Compound & Symmetry & System & Method & Remark & E_vac − EF [eV] \\
\hline
TaPt (1 0 1) & P4/mmm & 13.8 Å thick film & r2SCAN+SOC & - & 4.90 \\
Sr₂AgZn (0 1 0) & Amm2 & 4.5 Å thick film & optB88-vdW & - & 1.56 \\
Zr₄CoGa (1 0 1) & P4/mcc & 4.1 Å thick film & vdW-DF3-opt1 & - & 3.78 \\
Hf₂GaC (112̄0) & P6₃/mmc & 8.1 Å thick film & PBEsol & - & 3.21 \\
YAsS (0 1 0) & Pnma & 5.7 Å thick film & LDA & - & 4.84 \\
AuGa & - & (101̄0) slab, about 10 Å thick, with lead in place of the outermost gallium & LDA & - & 4.05 \\
TiV2Mo & Fm-3m & (110) surface, 6.5 Å film & r2SCAN & - & 4.64 \\
V₂Co₂Zn (1 0 0) & P4/mbm & 10.1 Å thick film & PBEsol & - & 4.21 \\
BaPd₂Ge (112̄0) & P6₃/mmc & 4.4 Å thick film & BLYP & doubtful & 2.70 \\
MgIrZn₂ (1 0 0) & I4/mmm & 7.6 Å thick film & HISS+SOC & - & 4.17 \\
AgCl & - & (001) slab, about 8 Å thick, with rubidium in place of the outermost silver & PBEsol & - & 1.51 \\
Co₂AgSn₄ (101̄1) & R3̄m & 10.7 Å thick film & HISS & - & 4.54 \\
L21 ZrCu₂In (1 1 0) & - & 9.0 Å thick film & r2SCAN+SOC & - & 4.53 \\
Ni₃AuSb₈ (0001) & R3̄ & 10.9 Å thick film & r2SCAN & - & 4.50 \\
Sc₂BiO₂ (1 0 1) & I4/mmm & 7.0 Å thick film & HSE12 & doubtful: the k-mesh, or the interpolation on it, may be too coarse & 2.97 \\
WC-type ZrSe & P-6m2 & (11-20) surface, 5.3 Å film & r2SCAN & - & 3.66 \\
LaCuGa₃ (1 0 0) & I4mm & 4.2 Å thick film & PBEsol & - & 4.08 \\
HfW₃C₄ (0 1 0) & C2/m & 7.8 Å thick film & HSEsol+SOC & - & 4.21 \\
Mo₂ReSSe₅ & Cm & free-standing 2D crystal, number of layers: 1 & BEEF-vdW & doubtful & 4.38 \\
WMn₂Al (1 1 0) & Fm3̄m & 6.2 Å thick film & r2SCAN & doubtful & 4.81 \\
Y₂Hf₂N₃ (0 0 1) & C2/m & 10.9 Å thick film & EV93 & - & 3.29 \\
Hf₅Rh₄Cu (1 1 0) & P4/mmm & 9.2 Å thick film & HISS & - & 4.06 \\
Rh3Ni & Pmmm & (110) surface, 8.6 Å film & HSEsol & - & 5.17 \\
Pt₂NiCu₃ (1 0 0) & C2/m & 11.7 Å thick film & r2SCAN+rVV10 & - & 4.89 \\
Nb3MoCN2 & Immm & (100) surface, 6.5 Å film & r2SCAN & - & 3.41 \\
YSc₂N₃ (1 0 0) & Pmmn & 4.9 Å thick film & PBEsol & - & 3.07 \\
Ni₂AuAgSn₄ (0 1 0) & C2/m & 6.1 Å thick film & PBEsol & - & 4.31 \\
Rb₂NbCl₆ (1 1 1) & Fm3̄m & 11.5 Å thick film & WC & doubtful & 3.88 \\
Ti₂NbAl₃ (112̄0) & P3̄m1 & 6.8 Å thick film & BEEF-vdW & - & 4.51 \\
YAlSi & - & (110) slab, roughly 7 angstroms thick, using the ordered phase's crystallographic axes, outermost aluminum atoms replaced by indium & r2SCAN & - & 4.01 \\
Y2ZrN3 & P-3m1 & (10-10) surface, 8.7 Å film & HSE06 & - & 3.57 \\
SnSiTe₃ & P3̄1m & free-standing 2D crystal, 2L & r2SCAN & - & 4.89 \\